Calculated properties

O vacancy complexed with 2 H near the Al₂O₃/Ga-terminated GaAs(001) heterointerface, 0.1 Å into the amorphous Al2O3 from interface 1, the upper cation-terminated (001) face of GaAs against Al2O3 / HSE06 (remark: one site in one model; includes a wider rearrangement of the stack; a lower structure may be missing; not checked against measurements) / binding energy against dissociation into 2 free H atoms (positive = bound), with charge +2 conserved: 3.66 eV / binding energy relative to 2 atomic H (positive if bound), Fermi level at the center of the GaAs bandgap: 3.66 eV / binding energy of 2 H atoms with respect to free atoms, positive for bound, Fermi level at the GaAs conduction-band edge: 4.29 eV
gas-phase ligand exchange Hf(N(CH3)2)3Cp + AlCl3 → Hf(N(CH3)2)2CpCl + Al(N(CH3)2)Cl2 / collision theory for hard spheres 5 Å across (remark: not checked against measurements; no saddle was found, and the real rate may be far lower; the pair may be trapped as a complex) / common logarithm of an upper bound on the second-order rate coefficient in cm³ molecule⁻¹ s⁻¹ at 100 °C in the infinite-pressure limit: -9.7 / common logarithm of an upper bound on the second-order rate coefficient in cm³ molecule⁻¹ s⁻¹ at 200 °C in the infinite-pressure limit: -9.6 / common logarithm of an upper bound on the second-order rate coefficient in cm³ molecule⁻¹ s⁻¹ at 300 °C in the infinite-pressure limit: -9.6 / common logarithm of an upper bound on the second-order rate coefficient in cm³ molecule⁻¹ s⁻¹ at 400 °C in the infinite-pressure limit: -9.5
wurtzite aluminium nitride, pair made of beryllium replacing aluminum and zirconium replacing aluminum, charge +1, spin 1/2, about C1 symmetry, nucleus: Al with 4 N at 1.87 to 1.90 Å, 1.89 Å from the atom with the most spin, the higher in isotropic coupling's size of 2 such / DD-PBE0 on HSE06 geometries / ²⁷Al nuclear quadrupole coupling constant (NQCC): 4.83 MHz / atomic spin population (Voronoi partitioning): -0.002 electrons
titanium(III) nitride (TiN) [Fm3̄m], vanadium hopping between interstitial positions / r2SCAN (remark: not checked against measurements) / barrier to long-range 3D migration: 0.32 eV / solution energy at the highest saddle point, relative to bulk V: 8.42 eV
clean m-HfO₂(001), surface Hf atom (bonded to 5 O and H, and to Si of the adsorbate; 0.9 Å below the adsorbate-free surface's top heavy atom) beside intact adsorbed SiHMe3, 0.95 nm⁻² coverage / HSE06 ΔSCF on r2SCAN+rVV10 geometries (remark: its lab check passed, but had no case like this; the surface is metastable, as it has a lower form; its calibration, in a metal, may not carry over; at best metastable, as a reacted form is lower; less sure for a transition metal in a compound) / Hf 4f7/2 core-level binding energy (CLBE, from the surface's pre-adsorption vacuum level, aligned to one measured peak): 22.12 eV
Co substituting for Sc at the Al₃Sc(111)/Ta-terminated WC-type TaN(0001) coincidence interface, solute coverage 1 atom per 0.87 nm², 1:4 coincidence cell, 0° rotation, TaN strained -1.6% and -1.6% / r2SCAN (remark: not checked against measurements; an idealized interface, with no sites tried inside the TaN) / solute binding energy at the most stable site relative to a substitutional site in bulk Al₃Sc, negative if bound: -0.68 eV
baddeleyite (zirconium(IV) oxide), rhodium replacing zirconium, charge 0, spin 1/2, about C1 symmetry, nucleus: O with 1 Rh at 2.07 Å and 3 Zr at 2.17 to 2.29 Å, 2.07 Å from the atom with the most spin / r2SCAN on HSE06 geometries (remark: in a test radical the isotropic part was over 25% off the all-electron value) / isotropic hyperfine interaction with the oxygen-17 nucleus: -1.33 MHz / uniaxial hyperfine constant b of the oxygen-17 nucleus (A∥ = a + 2b): -3.33 MHz
formation of SiI₂* and an adsorbed bromine atom from SiBrI₂* on silicon-terminated C49-type TiSi₂(021) (Miller indices for a < c < b) / rev-vdW-DF2 (remark: the surface itself rearranges) / stretched Br-Si bond length in the TS geometry (bond breaking): 2.63 Å / magnitude of the imaginary frequency at the transition state in the rigid-slab approximation: 77 cm⁻¹ / q_Bader(ads) at the TS: -0.95 e / zero-point energy contribution to the forward activation barrier: -0.03 eV
Ti(CH₃O)₂F₂ + CH₃OH → Ti(CH₃O)₃F + HF (gas-phase protonolysis) / CCSD(T)//ωB97X-D3(BJ) (remark: the same calculation in ωB97M-V missed its lab check on activation energies; the saddle lies below the separated products; its basis overbinds saddles with such heavy atoms, so the barrier is probably too low) / H(TS) − H(separated reactants) at 298 K on the singlet (S = 0) surface: 9.5 kJ/mol
fluorine-on-oxygen substitutional defect in amorphous indium-gallium-zinc oxide (In:Ga:Zn molar ratio of 1:3:6), at an O site with original Ga–O bonds of 1.87 and 1.95 Å and Zn–O bonds of 1.99 and 2.33 Å / HSE06 (relaxed in HSE06) (remark: a learned potential made the glass; not checked against measurements; one site in one model) / Fermi level, counted upwards from the conduction band minimum, at which the ion takes two electrons and parts into a neutral O vacancy and a distant ion (charge +1): 0.37 eV
AlCl₃F* on Al/Ru-terminated RuAl(110) / rev-vdW-DF2 (remark: this method missed its lab check) / formation energy w.r.t. Al(s) + HCl(g) + HF(g) + H₂(g): -6.43 eV
amorphous In-Ga oxide (In:Ga = 3:1), O atom (bonded to 2 In and 1 Ga; 3.06 Å from the defect) at interstitial H (charge +1; as a hydroxyl; nearest metals Ga at 2.2 Å, In at 2.6 Å, In at 3.0 Å, Ga at 3.1 Å and In at 3.2 Å) / r2SCAN (remark: not checked against measurements; a learned potential made the glass; without the cell's charged background, about 0.2 eV higher per unit of positive charge; with the core hole its sign may differ) / ΔE_B(O 1s, initial state) with respect to the pristine-film O average: -0.14 eV / initial-state O 1s core-level binding energy shift relative to the same atom in the defect-free structure: -0.12 eV